First-principles data

PBEsol gives La6Te4SO in C2/m, #12 (at p = 4 GPa) a density of states within about 0.4 eV of the Fermi level of 0.550 states/eV per atom. LDA predicts that the indium bismuth oxide In2BiO2 in Fmmm, #69 has a density of states within about 0.4 eV of the Fermi level of 0.309 states/eV per atom. PBEsol predicts that the lead germanide PbGe5 in P-4m2, #115 has a density of states within about 0.4 eV of the Fermi level of 0.146 states/eV per atom. PBEsol predicts that intermetallic SrCaLa2Pt8 in C2/m, #12 has a density of states within about 0.4 eV of the Fermi level of 0.653 states/eV per atom, a shear modulus (Hill average) of 25.42 GPa, a Young's modulus (Hill average) of 70.65 GPa, a highest zone-centre vibration of the computed cell of 203.8 cm⁻¹, an energy of mixing from CaLaPt4 and SrLaPt4 in the Immm structure of 2.686 meV/atom and a Poisson's ratio (Hill average) of 0.389. sX-LDA gives FeSi in Pm-3m a density of states within about 0.4 eV of the Fermi level of 0.076 states/eV per atom. HSE12s gives Fe2Ni in C2/m a density of states within about 0.4 eV of the Fermi level of 0.272 states/eV per atom, a spin polarisation near the Fermi level of -21.25 % and a largest spin moment on one atom of 3.477 μB. PBEsol gives intermetallic Pt8Ni2ZnHg in I4/mmm, #139 a density of states within about 0.4 eV of the Fermi level of 1.005 states/eV per atom, a spin polarisation near the Fermi level of -19.65 % and a largest spin moment on one atom of 0.789 μB. PBEsol+SOC predicts that Mg2Sc6FeCo3 in I4mm has a density of states within about 0.4 eV of the Fermi level of 0.733 states/eV per atom and a largest spin moment on one atom of 0.009 μB.